First-principles data

| formula | case | theory | remark | result |
|---|---|---|---|---|
| 4-atom Ni cluster on clean Si(100), p(2×2) asymmetric-dimer reconstruction | lowest flat-lying form | r2SCAN+rVV10 | an atom lies within the surface; the lowest form lies wholly beneath the top layer; the flat form may be barely stable, or a saddle; the flat form isn't level | r_min(Ni-Ni) within the cluster 2.48 Å; minimum distance to surface Si atoms 2.24 Å; net atomic charge summed over the cluster, Bader method -1.58 e; μ_spin(cluster), Hirshfeld 0.0 μ_B; binding energy of the cluster to the surface, relative to the free cluster in the same frozen geometry (positive if bound) 14.77 eV |
| Ni_5 cluster on the clean TiC(100) surface | lowest heaped or upright form | r2SCAN+rVV10 | - | r_min(Ni-Ni) within the cluster 2.33 Å; minimum distance to surface C atoms 1.83 Å; net atomic charge summed over the cluster, Bader method 0.02 e; μ_spin(cluster), Hirshfeld 2.3 μ_B; binding energy of the cluster to the surface, relative to the free cluster in the same frozen geometry (positive if bound) 9.16 eV |